Simulation summary

clean (0001) facet of Ru, reaction Ru(dmbd)(CO)3 → Ru(dmbd)(CO)2* + CO* (Ru(dmbd)(CO)3 = tricarbonyl(2,3-dimethylbutadiene)ruthenium) at a full inhibitor layer of bis(dimethylamino)dimethylsilane (bound by SiMe2(NMe2)2 → SiC6H17N2* + ½ H2; 1.9 per nm²), less one molecule per cell,, 1.57 nm² supercell by optB88-vdW//r2SCAN+rVV10 (remark: not checked against measurements) → TS energy relative to separated reactants -2.89 eV, barrier height measured from the adsorbed state 0.18 eV, reaction energy from the separated reactants to the adsorbed products -3.17 eV
clean (111) facet of Cu, reaction Ru(dmbd)(CO)3 → Ru(dmbd)(CO)2* + CO* (Ru(dmbd)(CO)3 = tricarbonyl(2,3-dimethylbutadiene)ruthenium) at a full inhibitor layer of ethanol (bound by EtOH → C2H5O* + ½ H2; 4.7 per nm²), 1.48 nm² supercell by rev-vdW-DF2//r2SCAN+rVV10 (remark: not checked against measurements; from a constrained structure, not a true saddle; the inhibitors move aside, over an unknown barrier) → TS energy relative to separated reactants 0.86 eV, barrier height measured from the adsorbed state 1.25 eV
amorphous SiO2 with 4.1 OH per nm², reaction O-H* + Ru(EtCp)2 → O-Ru(EtCp)* + EtCpH (Ru(EtCp)2 = bis(ethylcyclopentadienyl)ruthenium) at a full inhibitor layer of butyltrihydroxysilane (bound by Si(nBu)(OH)3 + H* → SiC4H11O2* + H2O; 2.8 per nm²), 1.45 nm² cell by ωB97M-V//r2SCAN+rVV10 (remark: not checked against measurements; from a constrained structure, not a true saddle; one patch of a glass that a learned potential made; the slab has a lower form) → TS energy relative to separated reactants 2.21 eV, barrier height measured from the adsorbed state 3.26 eV
clean (110) facet of W, reaction WCl5 → WCl4* + Cl* at a full inhibitor layer of acetylacetone (enol) (bound by Hacac → C5H7O2* + ½ H2; 2.7 per nm²), less one molecule per cell,, 1.48 nm² supercell by optB88-vdW//r2SCAN+rVV10 (remark: not checked against measurements) → TS energy relative to separated reactants -5.28 eV, barrier height measured from the adsorbed state 0.26 eV, reaction energy from the separated reactants to the adsorbed products -5.27 eV
amorphous Si₃N₄ with surface densities of 4.3 NH₂ and 4.3 NH per nm², reaction N-H* + MoCl5 → N-MoCl4* + HCl at a full inhibitor layer of dichlorodimethylsilane (bound by SiMe2Cl2 + H* → SiC2H6Cl* + HCl; 2.6 per nm²), 1.16 nm² supercell by r2SCAN+rVV10 (remark: not checked against measurements; from a constrained structure, not a true saddle; its edge-sharing tetrahedra may be unusually reactive; one patch of a glass that a learned potential made; the slab has a lower form) → TS energy relative to separated reactants 0.18 eV, change in transition-state energy due to the inhibitor (inhibited − uninhibited, most favorable site on each) 1.18 eV
amorphous HfO2 with 6.7 OH per nm², reaction ZrCl4 → ZrCl3* + Cl*, 1.19 nm² cell by HSE06-D3(BJ)//r2SCAN+rVV10 (remark: r2SCAN+rVV10 missed its lab check on barriers; one patch of a glass that a learned potential made) → TS energy relative to separated reactants -2.00 eV
clean (110) facet of Mo, reaction Mo(PhEt)2 → Mo(PhEt)* + PhEt* (Mo(PhEt)2 = bis(ethylbenzene)molybdenum) at a full inhibitor layer of bis(dimethylamino)dimethylsilane (bound by SiMe2(NMe2)2 → SiC6H17N2* + ½ H2; 2.0 per nm²), 1.54 nm² supercell by r2SCAN+rVV10 (remark: not checked against measurements; a higher saddle may lie on the way; a structure isn't fully relaxed; from a constrained structure, not a true saddle; the inhibitors move aside, over an unknown barrier) → TS energy relative to separated reactants 2.94 eV, change in transition-state energy due to the inhibitor (inhibited − uninhibited, most favorable site on each) 6.20 eV
a-Al₂O₃ (7.2 OH/nm²), reaction O-H* + Ru(C6H6)(chd) → O-Ru(C6H6)(chd·H)* (Ru(C6H6)(chd) = (benzene)(1,3-cyclohexadiene)ruthenium), 1.11 nm² supercell by rev-vdW-DF2//r2SCAN+rVV10 (remark: r2SCAN+rVV10 missed its lab check on barriers; a lower path may exist; one patch of a glass that a learned potential made; other bonds change too; the slab has a lower form) → TS energy relative to separated reactants 0.08 eV